First-principles data

* hexagonal La2O3 (space group P-3m1), Zn at the La position, total magnetic moment 1 μB for q = -2 and 0 μB for q = -3: DD-r2SCAN (remark: one charge is never the lowest (negative U); such values missed their lab check) relaxation energy in charge state -2, from the equilibrium geometry of charge state -3 1.58 eV, Huang-Rhys parameter for charge state -2, from the relaxed geometry of charge state -3 54, effective vibrational quantum ħΩ at charge -2 along the generalized coordinate Q between charge states -2 and -3 26 meV, relaxation energy in charge state -3, from the equilibrium geometry of charge state -2 1.30 eV, Huang-Rhys parameter for charge state -3, from the relaxed geometry of charge state -2 58, effective vibrational quantum ħΩ at charge -3 along the generalized coordinate Q between charge states -2 and -3 19 meV
* zincblende SiGe, vacant Si site, alloy with ordered site occupancy, spin-only moment 1 μ_B at charge state +1, 0 μ_B at charge state 0: DFT (r2SCAN) (remark: the spin is unsure; from an extrapolated curve; such values missed their lab check) relaxation energy in charge state +1, from the equilibrium geometry of charge state 0 0.14 eV, Huang-Rhys parameter for charge state +1, from the relaxed geometry of charge state 0 15
* InGaZnO4 (space group P2/m), Li at the Zn position paired with a vacant In site, cation-ordered model, 6-fold O-coordinated In site, mean neighbour distance 2.19 Å, spin moment 2 μB at charge 0 and 1 μB at charge -1: DFT (r2SCAN) (remark: the same atoms are lower as another defect; from an extrapolated curve; such values missed their lab check) relaxation energy in charge state 0, from the equilibrium geometry of charge state -1 0.40 eV, Huang-Rhys parameter for charge state 0, from the relaxed geometry of charge state -1 10
* beta-Ga2O3 (space group C2/m), As on O's site, on the O site with 4 Ga neighbours at a mean 2.01 Å, net spin 1 μB at charge +4 and 0 μB at charge +3: hybrid DFT (HSE06) (remark: it has rearranged away from the named sites; one charge is never the lowest (negative U); an unsure charge correction; such values missed their lab check) relaxation energy in charge state +4, from the equilibrium geometry of charge state +3 1.62 eV, relaxation energy in charge state +3, from the equilibrium geometry of charge state +4 1.49 eV
* α-Al2O3 (space group R-3c), Sb on Al's site, net spin 1 μB at charge +1 and 0 μB at charge 0: DD-r2SCAN (remark: one charge is never the lowest (negative U); such values missed their lab check) relaxation energy in charge state +1, from the equilibrium geometry of charge state 0 1.54 eV, Huang-Rhys parameter for charge state +1, from the relaxed geometry of charge state 0 26, effective vibrational quantum ħΩ at charge +1 along the generalized coordinate Q between charge states +1 and 0 52 meV, relaxation energy in charge state 0, from the equilibrium geometry of charge state +1 1.68 eV, Huang-Rhys parameter for charge state 0, from the relaxed geometry of charge state +1 29, effective vibrational quantum ħΩ at charge 0 along the generalized coordinate Q between charge states +1 and 0 52 meV
* C (space group Fd-3m), F on C's site, net spin 1 μB at charge +2 and 0 μB at charge +1: HISS (remark: may be a broken-symmetry spin state; such values missed their lab check) relaxation energy in charge state +2, from the equilibrium geometry of charge state +1 0.28 eV, Huang-Rhys parameter for charge state +2, from the relaxed geometry of charge state +1 5.5, effective vibrational quantum ħΩ at charge +2 along the generalized coordinate Q between charge states +2 and +1 51 meV, relaxation energy in charge state +1, from the equilibrium geometry of charge state +2 0.28 eV, Huang-Rhys parameter for charge state +1, from the relaxed geometry of charge state +2 4.2, effective vibrational quantum ħΩ at charge +1 along the generalized coordinate Q between charge states +2 and +1 68 meV
* monoclinic ZrO2, Ru at the Zr position, total spin moment of 1 μB in the -3 charge state and 0 μB in the -4 charge state, with a metastable structure in the -4 charge state: DD-r2SCAN (remark: one charge is never the lowest (negative U); it has rearranged away from the named sites; such values missed their lab check) relaxation energy in charge state -3, from the equilibrium geometry of charge state -4 0.96 eV, Huang-Rhys parameter for charge state -3, from the relaxed geometry of charge state -4 35, effective vibrational quantum ħΩ at charge -3 along the generalized coordinate Q between charge states -3 and -4 21 meV, relaxation energy in charge state -4, from the equilibrium geometry of charge state -3 0.95 eV, Huang-Rhys parameter for charge state -4, from the relaxed geometry of charge state -3 31, effective vibrational quantum ħΩ at charge -4 along the generalized coordinate Q between charge states -3 and -4 25 meV
* diamond cubic Si, Ni at a substitutional site, total magnetic moment 1 μB for q = -1 and 2 μB for q = -2: HISS (remark: the spin is unsure; such values missed their lab check) relaxation energy in charge state -1, from the equilibrium geometry of charge state -2 0.12 eV, Huang-Rhys parameter for charge state -1, from the relaxed geometry of charge state -2 5.5, effective vibrational quantum ħΩ at charge -1 along the generalized coordinate Q between charge states -1 and -2 22 meV, relaxation energy in charge state -2, from the equilibrium geometry of charge state -1 0.15 eV, Huang-Rhys parameter for charge state -2, from the relaxed geometry of charge state -1 7.5, effective vibrational quantum ħΩ at charge -2 along the generalized coordinate Q between charge states -1 and -2 19 meV
* wurtzite GaN (space group P6_3mc), W in an interstitial position, total spin moment of 1 μB in the +3 charge state and 2 μB in the +2 charge state, with a metastable structure in the +3 charge state: DFT (r2SCAN) (remark: such values missed their lab check) relaxation energy in charge state +3, from the equilibrium geometry of charge state +2 0.56 eV, Huang-Rhys parameter for charge state +3, from the relaxed geometry of charge state +2 16, effective vibrational quantum ħΩ at charge +3 along the generalized coordinate Q between charge states +3 and +2 30 meV, relaxation energy in charge state +2, from the equilibrium geometry of charge state +3 0.65 eV, Huang-Rhys parameter for charge state +2, from the relaxed geometry of charge state +3 18, effective vibrational quantum ħΩ at charge +2 along the generalized coordinate Q between charge states +3 and +2 31 meV
* 4H-SiC, N in an interstitial position, total magnetic moment 0 μB for q = +1 and 1 μB for q = 0: hybrid DFT (HSE06) (remark: such values missed their lab check) relaxation energy in charge state +1, from the equilibrium geometry of charge state 0 0.45 eV, Huang-Rhys parameter for charge state +1, from the relaxed geometry of charge state 0 5.9, effective vibrational quantum ħΩ at charge +1 along the generalized coordinate Q between charge states +1 and 0 69 meV, relaxation energy in charge state 0, from the equilibrium geometry of charge state +1 0.49 eV, Huang-Rhys parameter for charge state 0, from the relaxed geometry of charge state +1 6.2, effective vibrational quantum ħΩ at charge 0 along the generalized coordinate Q between charge states +1 and 0 74 meV
* monoclinic HfO2, Mo in an interstitial position, total spin moment of 2 μB in the +2 charge state and 1 μB in the +1 charge state, with a metastable structure in the +1 charge state: hybrid DFT (HSE06) (remark: such values missed their lab check) relaxation energy in charge state +2, from the equilibrium geometry of charge state +1 0.90 eV, Huang-Rhys parameter for charge state +2, from the relaxed geometry of charge state +1 23, effective vibrational quantum ħΩ at charge +2 along the generalized coordinate Q between charge states +2 and +1 32 meV, relaxation energy in charge state +1, from the equilibrium geometry of charge state +2 0.88 eV, Huang-Rhys parameter for charge state +1, from the relaxed geometry of charge state +2 22, effective vibrational quantum ħΩ at charge +1 along the generalized coordinate Q between charge states +2 and +1 31 meV
* zinc-blende GaSb (space group F-43m), P on Ga's site: hybrid DFT (HSE06) (remark: an unsure finite-size correction; unreliable, as a larger cell changes the relaxation energy greatly) Franck–Condon shift for hole capture at charge 0 0.14 eV, average phonon energy for hole capture in charge state 0 20 meV
* wurtzite AlN, antisite N on the Al sublattice, total magnetic moment 1 μB for q = +1 and 0 μB for q = 0: DD-r2SCAN (remark: such values missed their lab check) relaxation energy in charge state +1, from the equilibrium geometry of charge state 0 1.59 eV, Huang-Rhys parameter for charge state +1, from the relaxed geometry of charge state 0 24, effective vibrational quantum ħΩ at charge +1 along the generalized coordinate Q between charge states +1 and 0 61 meV, relaxation energy in charge state 0, from the equilibrium geometry of charge state +1 1.02 eV, Huang-Rhys parameter for charge state 0, from the relaxed geometry of charge state +1 13, effective vibrational quantum ħΩ at charge 0 along the generalized coordinate Q between charge states +1 and 0 71 meV
* α-quartz SiO2, Be at the Si position, total magnetic moment 0 μB for q = 0 and 1 μB for q = -1: hybrid DFT (HSE06) (remark: the spin is unsure; a lower electronic state was found; such values missed their lab check) relaxation energy in charge state 0, from the equilibrium geometry of charge state -1 2.06 eV, relaxation energy in charge state -1, from the equilibrium geometry of charge state 0 4.85 eV
* HfZrO4 (space group Pc), vacant Zr site, total magnetic moment 1 μB for q = -1 and 0 μB for q = -2: DFT (r2SCAN) (remark: from an extrapolated curve; such values missed their lab check) relaxation energy in charge state -1, from the equilibrium geometry of charge state -2 1.04 eV, Huang-Rhys parameter for charge state -1, from the relaxed geometry of charge state -2 25
* beta-Si3N4 (space group P63/m), interstitial Si, net spin 1 μB at charge -1 and 0 μB at charge -2: DD-r2SCAN (remark: such values missed their lab check) relaxation energy in charge state -1, from the equilibrium geometry of charge state -2 1.65 eV, Huang-Rhys parameter for charge state -1, from the relaxed geometry of charge state -2 42, effective vibrational quantum ħΩ at charge -1 along the generalized coordinate Q between charge states -1 and -2 35 meV, relaxation energy in charge state -2, from the equilibrium geometry of charge state -1 0.96 eV, Huang-Rhys parameter for charge state -2, from the relaxed geometry of charge state -1 23, effective vibrational quantum ħΩ at charge -2 along the generalized coordinate Q between charge states -1 and -2 35 meV
* bixbyite In2O3 (space group Ia-3), Cr at the In position, In site with 6 O ligands, mean bond length 2.19 Å, net spin moment 1 μB when the charge is +2 and 2 μB when it is +1: HISS (remark: such values missed their lab check) relaxation energy in charge state +2, from the equilibrium geometry of charge state +1 1.14 eV, Huang-Rhys parameter for charge state +2, from the relaxed geometry of charge state +1 30, effective vibrational quantum ħΩ at charge +2 along the generalized coordinate Q between charge states +2 and +1 34 meV, relaxation energy in charge state +1, from the equilibrium geometry of charge state +2 1.45 eV, Huang-Rhys parameter for charge state +1, from the relaxed geometry of charge state +2 43, effective vibrational quantum ħΩ at charge +1 along the generalized coordinate Q between charge states +2 and +1 31 meV
* As2Se3 (space group C2/m), interstitial Si: r2SCAN+rVV10 with HSE06 band edges (remark: a lower state may be missing; unreliable, as a larger cell changes the relaxation energy greatly; this method missed its lab check on levels) structural relaxation energy after a defect of charge +4 captures an electron 0.04 eV